[HSE06] zinc-blende GaAs (space group F-43m), interstitial Rh, in its lowest form at each charge: one third of the trace of the isotropic elastic dipole tensor, Tr(P)/3, in the +1 charge state with the Fermi energy at the valence-band edge (positive if the defect expands the lattice) = 4.5 eV
[LAK on r2SCAN geometries] amorphous In-Ga-Zn oxide (In:Ga:Zn = 3:2:1), In atom (bonded to 6 O; 3.44 Å from the defect) at an O vacancy holding two H (charge 0; as two H on metals; the missing O was bonded to 2 In and 2 Ga; nearest metals Ga at 1.6 Å, Ga at 1.9 Å, In at 2.9 Å, In at 3.4 Å and In at 3.5 Å) (remark: such values missed their lab check, which had only other elements; a learned potential made the glass; includes a lasting rearrangement of the glass): C_Q(¹¹⁵In) = -115 MHz